1. germanium diselenide (I-42d), Pb-on-Ge substitution, 1 in 10: PET-OMat-S+D3(BJ) (machine-learned potential) (remark: doubtful: it relaxed to a cell whose proportions differ from the given one's by over 8%) substitutional energy 0.74 eV
2. CoFe (P-6m2), Ni-on-Fe substitution, 1 in 18: DFT-PBEsol (remark: doubtful: it relaxed to a cell whose proportions differ from the given one's by over 8%) substitutional energy -0.41 eV
3. As<sub>3</sub>Ir<sub>4</sub>La<sub>2</sub>Mn (C222), Pb-on-As substitution (4-fold site), 1 in 9: DFT-PBEsol (remark: not the ground state; doubtful: it relaxed to a cell whose proportions differ from the given one's by over 8%) substitutional energy 2.08 eV
4. Li2SrSnSe4 (I-42m), Na substituting for Li, 1 in 8: DFT-PBEsol substitutional energy 0.40 eV
5. C<sub>2</sub>Cr<sub>4</sub>GeIn (P-6m2), Al-on-Ge substitution, 1 in 4: PET-OMat-S (machine-learned potential) substitutional energy -0.21 eV
6. AlCOY (R-3m), As-on-C substitution, 1 in 8: optB86b-vdW (remark: doubtful: it includes the strain energy of another functional's geometry) substitutional energy -0.41 eV
7. silver tricyanomethanide (Cm), Se-on-C substitution (site 3 of 3), 1 in 16: r²SCAN+D3(BJ) substitutional energy 2.05 eV
8. CuLa<sub>2</sub>Si<sub>2</sub> (C2/m), Sb-on-Si substitution (3-fold site), 1 in 12: r²SCAN+SOC (remark: doubtful: it includes the strain energy of another functional's geometry) substitutional energy -0.29 eV